Task: estimate the PET-MAD-S 1.6 (machine-learned potential) result for rhombohedral Zn₂Hg₂MgTe₅ [R3m, no. 160].
Answer: shear modulus (Hill average) 16.67 GPa, Young's modulus (Hill average) 44.04 GPa, elastic constant C11 65.49 GPa, elastic constant C12 28.39 GPa, elastic constant C13 26.01 GPa and elastic constant C33 77.08 GPa

Task: estimate the DFT (PBEsol) result for tetragonal ZnNiV₃Ti [I4/mmm, no. 139].
Answer: density of states within about 0.4 eV of the Fermi level 1.034 states/eV per atom and highest zone-centre vibration of the computed cell 333.9 cm⁻¹

Task: estimate the PET-OMAD-S+D3(BJ) (machine-learned potential) result for cubic AuZrBeLi [F4̄3m, no. 216].
Answer: longitudinal speed of sound in a polycrystal 4.419 km/s, transverse speed of sound in a polycrystal 1.926 km/s and elastic Debye temperature 265.6 K

Task: estimate the GAM result for trigonal HgCd₅Se₄Te₂ [P3m1, no. 156].
Answer: lowest optical phonon at the zone centre (negative if imaginary) 15.99 cm⁻¹